With rev-vdW-DF2, we obtain for atomic N on the Si-terminated ZrSi2(021) surface (axes c < a < b, the most weakly bound atom of an adsorbed layer of 4.9 N atoms/nm² (3 per cell), with the others left on the surface, most stable site) a vertical position of N above the clean surface's outermost atoms of 0.33 Å, a N–Si NN distance of 1.77 Å, a N–Zr NN distance of 2.26 Å, a r(N···N) to the closest other N in the layer of 2.65 Å and a net charge on nitrogen (Bader partitioning) of -2.03 e.
With rev-vdW-DF2, we obtain for subsurface interstitial N under the Cu(110) surface (1.8 N atoms/nm², most stable site up to 2.15 Å deep) (remark: a host atom moved far off its site) a vertical position of N above the clean surface's outermost atoms of -0.38 Å, a N–Cu NN distance of 1.87 Å and a net charge on nitrogen (Bader partitioning) of -1.02 e.
With rev-vdW-DF2, we obtain for atomic N on the Si-terminated tetragonal WSi2(112) surface (the most weakly bound atom of an adsorbed layer of 9.7 N atoms/nm² (8 per cell), with the others left on the surface, most stable site) (remark: the layer reconstructs the surface, and other reconstructions may be lower; metastable, as a structure with one of the layer's atoms under the surface lies lower) a vertical position of N above the clean surface's outermost atoms of 0.36 Å, a N–Si NN distance of 1.69 Å, a N–W NN distance of 2.28 Å, a r(N···N) to the closest other N in the layer of 2.63 Å and a net charge on nitrogen (Bader partitioning) of -1.91 e.